Computed values

With r²SCAN+rVV10//rev-vdW-DF2, we obtain for SiH₂Cl₂/CoSi(100) (Co/Si termination, acac precoverage 2.6 × 10¹⁴ cm⁻²) (1.56 nm² cell, acac: acetylacetonate) (remark: the same calculation in rev-vdW-DF2 missed its lab check on clean surfaces; it may split as it lands; the slab's lower magnetic state isn't used) an adsorption energy (negative if bound) of -0.54 eV.